| Crystal | Case | Method | Remark | Sn-O bond length of the newly formed bond in the product [Å] |
|---|---|---|---|---|
| hydroxylated rutile-phase SnO₂(110) bearing 4.7 terminal and 4.7 bridging OH groups per nm² | reaction O-H* + SnH4 → O-SnH3* + H2 (first ligand exchange), 1.29 nm² cell | r²SCAN+rVV10 | sensitive to the slab's thickness | 2.05 |